Calculated properties

compound  symmetry  case  functional  remark  result
FeO6Sr2Ta(010) slab  No. 14  11.2 Å thick  PBEsol+DMFT  not the ground state  largest lasting moment of a d shell in the paramagnet 4.697 μB; largest instantaneous moment of a d shell 4.726 μB
Nb5W4Mo  P4/mmm  (110) surface, 4.5 Å film  PBEsol+DMFT  -  largest lasting moment of a d shell in the paramagnet 0.197 μB; largest instantaneous moment of a d shell 1.806 μB; mass enhancement of the quasiparticles 1.076
Co5Ir2(11-20) slab  No. 166  3.9 Å thick  PBEsol+DMFT  -  largest lasting moment of a d shell in the paramagnet 1.286 μB; largest instantaneous moment of a d shell 1.789 μB; mass enhancement of the quasiparticles 2.788
Ir2NiO6  P42/mnm  (100) surface, 8.9 Å film  PBEsol+DMFT  -  largest lasting moment of a d shell in the paramagnet 1.184 μB; largest instantaneous moment of a d shell 1.583 μB; mass enhancement of the quasiparticles 1.803
Cl5Cs2Ni(100) slab  No. 107  10.8 Å thick  PBEsol+DMFT  -  largest lasting moment of a d shell in the paramagnet 1.056 μB; largest instantaneous moment of a d shell 1.395 μB
CoPdZn6  No. 123  -  PBEsol+DMFT  -  largest lasting moment of a d shell in the paramagnet 0.297 μB; largest instantaneous moment of a d shell 1.309 μB
Cl5NiRb2  No. 107  -  PBEsol+DMFT  -  largest lasting moment of a d shell in the paramagnet 1.029 μB; largest instantaneous moment of a d shell 1.383 μB
Ca3MnO6Zn  No. 167  Cu atom occupying a Zn lattice site, 1 in every 4 substituted  PBEsol+DMFT  not the ground state  largest lasting moment of a d shell in the paramagnet 2.944 μB; largest instantaneous moment of a d shell 3.146 μB